Calculated properties

## KLaZrSnO<sub>6</sub> (space group I-4), +1% biaxial strain in the (110) plane
CHGNet 0.3.0 (machine-learned potential) results
E(ε) − E(0): 2.390 meV per atom
mean biaxial stress (tension positive): 2.686 GPa